Computed values

According to r²SCAN on HSE06 geometries, F on O's site next to Nb on Hf's site in monoclinic HfO2 (space group P21/c) (charge +1, spin 1/2, on the O site with 3 Hf at a mean 2.08 Å, about C1 symmetry, nucleus: Nb with 6 O at 1.99 to 2.21 Å and 1 F at 2.22 Å, part of the defect and with the most spin) has a net spin on the atom (in its Voronoi cell) of 0.771 electrons. According to r²SCAN on HSE06 geometries, As on Si's site next to Cl on C's site in 4H-SiC (space group P63mc) (4H polytype, charge -1, spin 1/2, on the hexagonal site of C and the hexagonal site of Si, about C1 symmetry, nucleus: Si with 4 C at 1.88 to 1.89 Å, 2.66 Å from the atom with the most spin) has a net spin on the atom (in its Voronoi cell) of 0.060 electrons. According to HSE06, Zr on La's site next to a vacancy of O in hexagonal La2O3 (space group P-3m1) (charge +2, spin 1/2, on the O site with 4 La at a mean 2.39 Å, about C3v symmetry, nucleus: La with 7 O at 2.37 to 2.72 Å, 3.92 Å from the atom with the most spin, mean of 3 alike) has a net spin on the atom (in its Voronoi cell) of 0.001 electrons. According to HSE06, a substitutional Au atom neighboring a substitutional Sb atom in Si (charge 0, spin 1, about C3v symmetry, nucleus: Si with 3 Si at 2.31 to 2.35 Å and 1 Au at 2.39 Å, 2.39 Å from the atom with the most spin, mean of 3 alike) (remark: the ground state is unsure) has a net spin on the atom (in its Voronoi cell) of 0.260 electrons, a net s spin on the atom (in its PAW sphere) of 0.012 electrons, a net p spin on the atom (in its PAW sphere) of 0.095 electrons and a net d spin on the atom (in its PAW sphere) of 0.004 electrons. At the r²SCAN on HSE06 geometries level, a substitutional C atom neighboring a vacancy in Ge (at the measured lattice, charge -1, spin 1/2, about Cs symmetry, nucleus: C with 3 Ge at 1.99 to 2.00 Å, part of the defect and with the most spin) (remark: sensitive to the k-mesh) shows a net spin on the atom (in its Voronoi cell) of 0.583 electrons. At the HSE06 level, a substitutional Sr impurity at the Hf site neighboring a substitutional Sr impurity at the Hf site in ZrHfO4 (space group Pc, monoclinic) (polar orthorhombic phase, Hf and Zr in alternate (001) planes, charge -1, spin 1/2, about C1 symmetry, nucleus: Hf with 7 O at 2.03 to 2.22 Å, 2.11 Å from the atom with the most spin) (remark: this charge is never the stable one) shows a net spin on the atom (in its Voronoi cell) of -0.013 electrons, a net s spin on the atom (in its PAW sphere) of -0.001 electrons, a net p spin on the atom (in its PAW sphere) of -0.001 electrons and a net d spin on the atom (in its PAW sphere) of -0.013 electrons.